DFT results

Crystal & Space group & System & Method & Interatomic distance of the most elongated In-P neighbor pair at 0% strain in tension [Å] & Interatomic distance of the most elongated In-P neighbor pair at 1% strain in tension [Å] & Interatomic distance of the most elongated In-P neighbor pair at 2.5% strain in tension [Å] & Interatomic distance of the most elongated In-P neighbor pair at 5% strain in tension [Å] & Interatomic distance of the most elongated In-P neighbor pair at 7.5% strain in tension [Å] & Interatomic distance of the most elongated In-P neighbor pair at 10% strain in tension [Å] \\
\hline
indium phosphide & F4̄3m & ordered alloy with Bi on 1 of 8 P sites, F4̄3m In₈P₇Bi cell, zero net charge, [111] tensile loading, transverse and shear stresses relaxed & r2SCAN meta-GGA & 2.601 & 2.616 & 2.639 & 2.684 & 2.739 & 2.807 \\